Within r2SCAN+U, nickel metaphosphate (NiP2O6) [C2/c] is found to have a mean phonon frequency (Ni) of 219 cm-1, a mean phonon frequency (P) of 645 cm-1 and a mean phonon frequency (O) of 540 cm-1.

In4Sn3O12 [P1] was studied in r2SCAN meta-GGA, where its mean phonon frequency (In) equals 169 cm-1, its mean phonon frequency (Sn) equals 201 cm-1 and its mean phonon frequency (O) equals 442 cm-1.

Within r2SCAN meta-GGA, NaTbS2 [R-3m] is found to have a mean phonon frequency (Na) of 150 cm-1, a mean phonon frequency (Tb) of 109 cm-1 and a mean phonon frequency (S) of 225 cm-1.

CdAl4Sb4S [R3m] was studied in r2SCAN+rVV10, where its mean phonon frequency (Cd) equals 89 cm-1, its mean phonon frequency (Al) equals 288 cm-1, its mean phonon frequency (Sb) equals 121 cm-1 and its mean phonon frequency (S) equals 230 cm-1.

Within r2SCAN+U, MgZnCoF6 [P-31c] is found to have a mean phonon frequency (Mg) of 322 cm-1, a mean phonon frequency (Zn) of 191 cm-1, a mean phonon frequency (Co) of 221 cm-1 and a mean phonon frequency (F) of 302 cm-1.

Ca2SF2 [P-3m1] was studied in r2SCAN meta-GGA, where its mean phonon frequency (Ca) equals 207 cm-1, its mean phonon frequency (S) equals 234 cm-1 and its mean phonon frequency (F) equals 248 cm-1.

Within r2SCAN meta-GGA, BaAgF4 [I4/mcm] is found to have a mean phonon frequency (Ag) of 143 cm-1, a mean phonon frequency (Ba) of 107 cm-1 and a mean phonon frequency (F) of 237 cm-1.

PbAlIO6 [P312] was studied in r2SCAN meta-GGA, where its mean phonon frequency (Pb) equals 70 cm-1, its mean phonon frequency (Al) equals 413 cm-1, its mean phonon frequency (I) equals 278 cm-1 and its mean phonon frequency (O) equals 468 cm-1.

CrNb2O6 [C2/c] was studied in r2SCAN+U, where its mean phonon frequency (Cr) equals 235 cm-1, its mean phonon frequency (Nb) equals 248 cm-1 and its mean phonon frequency (O) equals 436 cm-1.

Within r2SCAN+rVV10, Na8UO6 [R-3] is found to have a mean phonon frequency (Na) of 193 cm-1, a mean phonon frequency (U) of 160 cm-1 and a mean phonon frequency (O) of 358 cm-1.

TaSe2 [R-3m] was studied in r2SCAN+rVV10, where its mean phonon frequency (Ta) equals 114 cm-1 and its mean phonon frequency (Se) equals 175 cm-1.

Ga4BiAs3 [Amm2] was studied in r2SCAN+rVV10, where its mean phonon frequency (Ga) equals 169 cm-1, its mean phonon frequency (Bi) equals 99 cm-1 and its mean phonon frequency (As) equals 176 cm-1.

SnTaO3 [C2] was studied in r2SCAN meta-GGA, where its mean phonon frequency (Sn) equals 106 cm-1, its mean phonon frequency (Ta) equals 174 cm-1 and its mean phonon frequency (O) equals 456 cm-1.

Ba2NiIrO6 [Fm-3m] was studied in r2SCAN+U, where its mean phonon frequency (Ba) equals 113 cm-1, its mean phonon frequency (Ni) equals 194 cm-1, its mean phonon frequency (Ir) equals 205 cm-1 and its mean phonon frequency (O) equals 394 cm-1.

La3Ir [Pnma] was studied in r2SCAN meta-GGA, where its mean phonon frequency (La) equals 79 cm-1 and its mean phonon frequency (Ir) equals 62 cm-1.

AlCrSbO6 [P4_2nm] was studied in r2SCAN+U, where its mean phonon frequency (Al) equals 392 cm-1, its mean phonon frequency (Cr) equals 344 cm-1, its mean phonon frequency (Sb) equals 235 cm-1 and its mean phonon frequency (O) equals 496 cm-1.